DFT results

Task: estimate the PBEsol on HSE06 bands+SOC result for trigonal YScInN3 (space group P3m1).
Answer: 300 K ab-plane hole mobility μ_h 110.7 cm2/V·s, hole mobility μ_h along [001] at room temperature 139.7 cm2/V·s, mean μ_p within the strained plane at room temperature 110.7 cm2/V·s and hole drift mobility perpendicular to the plane of strain (T = 300 K) 139.7 cm2/V·s

Q: What does HSE06 hybrid DFT give for hexagonal NbIrCo (space group P6_3/mmc)?
A: The density of states within about 0.2 eV of the Fermi energy is 0.520 states/eV per atom, the Hill shear modulus is 142.8 GPa, the Hill-averaged Young's modulus is 369.8 GPa, the elastic stiffness constant C11 is 518.3 GPa, the elastic stiffness constant C12 is 245.0 GPa and the elastic stiffness constant C13 is 160.6 GPa.

Task: estimate the MGGAC result for monoclinic HgZn2SSe2 (space group Cm).
Answer: electron band mass 0.15 m₀

Q: What does HISS+SOC give for Ac4AsPH4Br2 (space group C2/m)?
A: The theoretical bandgap energy is 2.42 eV.

Q: What does DFT (PBEsol) give for orthorhombic Mg2Cd2ZnSe5 (space group Imm2) (remark: doubtful)?
A: The ε(0) is 9.2.

Q: What does HSE06 hybrid DFT give for trigonal Pt2ZnGa2 (space group P-3m1)?
A: The compression modulus is 149 GPa.

Q: What does PET-OMAD-S (machine-learned potential) give for trigonal KMgTeI (space group P3m1)?
A: The Hill shear modulus is 7.41 GPa, the Hill-averaged Young's modulus is 19.87 GPa, the elastic stiffness constant C11 is 34.85 GPa, the elastic stiffness constant C12 is 13.78 GPa, the elastic stiffness constant C13 is 13.47 GPa and the elastic stiffness constant C33 is 37.32 GPa.

Q: What does HSE06 hybrid DFT give for BaCaPt2O6 (space group Amm2)?
A: The ΔE_f is -1.50 eV per atom.